Q: What does r²SCAN+rVV10 give for cubic SiC2N4(111) with a hexagonal BN(0001) overlayer?
A: The shortest interfacial contact distance is 1.55 Å.

Q: What does r²SCAN+rVV10 give for orthorhombic AlGaN2(100) [wurtzite (11-20)] with a cubic LuRh2(100) overlayer?
A: The shortest interfacial contact distance is 2.01 Å and the interface dipole potential is -0.923 eV.